6-cation-layer unsupported (101) slab of anatase TiO₂ (space group I41/amd), 2×1 cell, bare, doped with 2 Dy for Ti and 1 O vacancy per 39 Å² cell, dopants in the middle layers / r2SCAN+rVV10 (remark: not checked against measurements) / solution energy (taking up bixbyite Dy2O3 and giving off rutile TiO2) 1.023 eV per Dy / absolute value of the change in the vacuum potential jump on dopant incorporation 0.18 eV
slab model of the orthorhombic Pca21 ZrO₂ (100) surface (free-standing, 6 cation layers), polar axis c, 1×2 cell, bare, doped with 2 Dy for Zr and 1 O vacancy per 51 Å² cell, dopants in the middle layers / one-shot HSE06 on r2SCAN+rVV10 orbitals and geometries (remark: not checked against measurements; the doped film is only metastable; includes a rearrangement of a face) / ΔE_sol per Dy, C-type Dy₂O₃ → m-ZrO₂ 0.588 eV per Dy